Calculated properties

Q: What does PBEsol give for W_Ti in TiHfN2 (No. 187) (sublattice concentration 1/9)?
A: The electronic DOS in a window of about ±0.4 eV centered on the Fermi energy is 0.300 states/eV per atom.

Task: estimate the PBEsol result for the (110) face of SrLi4N2 (No. 141) (film thickness 6.7 Å).
Answer: mean nearest-neighbour distance 1.975 Å, extent of the slab's atomic coordinates along the surface normal 5.589 Å and min. internuclear distance 1.819 Å

Q: What does MACE-MPA-0 (machine-learned potential) give for V_N (q = 0) (next to 6 Sc) in AlSc3N4 (No. 123) (relative to the pure elements, supercell of 32 atoms)?
A: The E_form is 3.47 eV.

Task: estimate the r²SCAN result for Ni_Cr in CrCuS2 (No. 160) (sublattice concentration 1/7) (remark: doubtful: the moment doesn't fit the electron count, so bands are partly filled on this k-mesh).
Answer: total magnetic moment per cell 19.15 μ_B and maximum atom-resolved spin moment 2.757 μ_B